DFT results

formula; symmetry; case; functional; remark; result
cubic Ba-Pd-Zn compound BaPdZn₃; No. 221; at 2 GPa; r2SCAN; -; DOS within ~0.2 eV of E_F 0.447 states/eV per atom
tetragonal Ti-Mo compound Ti₄Mo; No. 87; +1% uniaxial strain along [100]; r2SCAN; -; "DOS within ~0.2 eV of E_F 1.458 states/eV per atom; strain energy -0.244 meV/atom; stress along the uniaxial loading direction (positive for tension) 0.359 GPa"
Co2In; P63/mmc; -; PBEsol; -; "DOS within ~0.2 eV of E_F 1.838 states/eV per atom; spin polarisation in the vicinity of the Fermi level -67.84 %; max. atomic spin moment m_s 1.432 μB"
orthorhombic Ta-Nb-Ru-Co compound Ta₃NbRu₃Co; No. 38; +3% shear strain between [100] and [001]; r2SCAN; doubtful: the average over energy may be far from the value at the Fermi level itself, and can even change the other way; DOS within ~0.2 eV of E_F 0.803 states/eV per atom
tetragonal Ta-Ru compound Ta₄Ru; No. 87; -; HISS+SOC; -; DOS within ~0.2 eV of E_F 0.445 states/eV per atom
cubic iron indium nitride (Fe₆In₂N); No. 225; -; HSE06; doubtful; DOS within ~0.2 eV of E_F 0.297 states/eV per atom
Ba2SnIn; Cm; -4.5% uniaxial strain along [100], other dimensions held; HLE17; -; "DOS within ~0.2 eV of E_F 0.706 states/eV per atom; average band velocity magnitude at E_F 3.257 10⁵ m/s"
TiMoSe4; Cmm2; on the lattice of WMoSe4; LDA; -; DOS within ~0.2 eV of E_F 0.625 states/eV per atom
tetragonal tungsten ruthenium cobalt silicide (WRu₃CoSi₅); No. 99; +2.4% biaxial strain in the (001) plane; mBEEF; -; DOS within ~0.2 eV of E_F 0.467 states/eV per atom
orthorhombic scandium gallium oxide (Sc₃GaO); No. 47; -; BEEF-vdW; -; DOS within ~0.2 eV of E_F 0.561 states/eV per atom
hexagonal titanium zirconium ruthenium nitride (Ti₂ZrRuN₄); No. 187; at 3 GPa; HSE06; -; DOS within ~0.2 eV of E_F 0.574 states/eV per atom
cubic potassium zirconium tantalum oxide (K₂ZrTaO₆); No. 225; +0.75% biaxial strain in the (001) plane; r2SCAN; -; "DOS within ~0.2 eV of E_F 0.527 states/eV per atom; strain energy 1.955 meV/atom; mean in-plane stress σ_∥ (positive = tensile) 2.956 GPa"